RbNbAs2O8 in C2/m was studied in HSE06, where its computed band gap equals 4.12 eV.

Within HSE06, InLiGeSe4 in I-4 is found to have a computed band gap of 2.86 eV.

Within HSE06, Cs4Si5P4S6 in I-4 is found to have a computed band gap of 2.46 eV.

Within GW (G0W0 from r2SCAN), spinel MgLu2Se4 (start: r²SCAN) is found to have a computed band gap of 3.05 eV.

PbNi3O6 in Cmcm was studied in HSE06, where its computed band gap equals 1.75 eV.

EuCo2As2 in I4/mmm was studied in HSE06, where its computed band gap equals 0.00 eV.

cesium scandium indium iodide (Cs2ScInI6) in Fm-3m was studied in HSE06, where its computed band gap equals 2.55 eV.

TiRhAs in F-43m was studied in HSE06, where its computed band gap equals 1.63 eV.